DFT results

formula	space group	method	result
PtGaS	P21	r²SCAN shifted to the HSE06 gap	refractive index at long wavelengths 4.57; electronic permittivity 20.9; refractive index at 589 nm 3.91; birefringence at long wavelengths 0.454; birefringence at 589 nm 1.032; onset of direct absorption at 1 per μm 0.72 eV
C16H14N2O4	P-1	HSE06	calculated least direct gap 3.53 eV; calculated band gap with spin-orbit coupling 3.53 eV
Ni4Al3Si	R3	r²SCAN	absorption of a small sphere in water (400 to 700 nm) 12 μm²/μm³; absorption of a small sphere in water (700 to 1350 nm) 5.5 μm²/μm³
Ca2Cu2Sn3	Cmcm	r²SCAN	interband ε2 (3 eV) 15; interband ε2 (5 eV) 6.5